As measured, PbTiO3 (tetragonal perovskite, P4mm) at ambient pressure has a bulk modulus of 85.7 GPa (X-ray diffraction).
Q: What does SevenNet-l3i5 (machine-learned potential) give for PbTiO3 in Pm-3m (at 5 GPa)?
A: The bulk modulus is 194 GPa.

Task: estimate the SevenNet-0 (machine-learned potential) result for NiAl2 in Fm-3m (on the lattice of AuAl2).
Answer: bulk modulus 43 GPa

Q: What does MACE-MPA-0 (machine-learned potential) give for Ag2Ta2P3Cl3 in Amm2?
A: The bulk modulus is 59 GPa.

Task: estimate the DFT-LDA result for KMgSb in P4/nmm.
Answer: bulk modulus 28 GPa

Q: What does r2SCAN+D3(BJ) give for Hg2ZnSTe2 in P3m1?
A: The bulk modulus is 47 GPa.

Task: estimate the DFT-LDA result for TiSnSe4 in P3m1.
Answer: bulk modulus 36 GPa

Q: What does PET-OMat-S (machine-learned potential) give for ordered Sc0.5Al0.25Ga0.25N in Cm?
A: The bulk modulus is 198 GPa.

Task: estimate the SevenNet-l3i5 (machine-learned potential) result for LiScO2 in R-3m.
Answer: bulk modulus 115 GPa

Task: estimate the PET-OMat-S (machine-learned potential) result for In3Ga2AlAs6 in C2.
Answer: bulk modulus 53 GPa

Task: estimate the DFT (PBEsol) result for InAlO3 in R3c.
Answer: bulk modulus 181 GPa

Experimentally, unstrained CoF2 (P42/mnm) has a bulk modulus of 102 GPa.
Q: What does DFT (PBEsol) give for CoF2 in P42/mnm (on the lattice of MnF2)?
A: The bulk modulus is 57 GPa.

Task: estimate the PBE+D3(BJ) result for MoSSe in P63mc.
Answer: bulk modulus 60 GPa